According to r2SCAN+rVV10, a free-standing ZrO2 slab (parent phase: polar orthorhombic Pca21, orientation: (101), cation layers: 12) (polar axis: c, adsorbates: none, face labels: as-cut polarization) (remark: not checked against measurements; the film left that phase as it relaxed, and what it became depends on the search) has a surface excess energy per unit area relative to the parent crystal, averaged over both sides of 2.087 J/m2, an excess energy over the monoclinic bulk crystal (space group P21/c) of 437.2 meV per cation and an electron potential energy in vacuum outside the positive polar surface minus that outside the negative one of 0.01 eV.
At the r2SCAN+rVV10 level, a free-standing (111) film of 8 cation layers cut from polar orthorhombic (Pca21) Hf0.5Zr0.5O2 (polar axis c, Hf and Zr in alternate planes, in-plane lattice relaxed, with areas as cut, bare) (remark: not checked against measurements; includes the effect of the field from its faces' net charge) shows a surface excess energy per unit area relative to the parent crystal, averaged over both sides of 1.743 J/m2 and an excess energy over the monoclinic bulk crystal (space group P21/c) of 347.3 meV per cation.
At the r2SCAN+rVV10 level, a free-standing HfO2 slab (parent phase: polar orthorhombic Pca21, orientation: (111), cation layers: 5) (bulk polarization along c, pristine surfaces) (remark: not checked against measurements; includes the effect of the field from its faces' net charge) shows a surface excess energy per unit area relative to the parent crystal, averaged over both sides of 1.763 J/m2 and an excess energy over the monoclinic bulk crystal (space group P21/c) of 539.1 meV per cation.